Calculated properties

Formula, Case, Theory, Remark, Energy relative to the bulk rutile (P42/mnm) phase without strain [meV per cation], Energy of the equally strained crystal that it was cut from relative to the bulk rutile (P42/mnm) phase without strain [meV per cation]
freestanding rutile-type TiO2 (P42/mnm) nanosheet with (001) faces and a thickness of 10 cation layers, "at -2% biaxial strain, bare", r2SCAN+rVV10, not checked against measurements; these methods wrongly put other TiO2 phases below rutile, 453.4, 31.2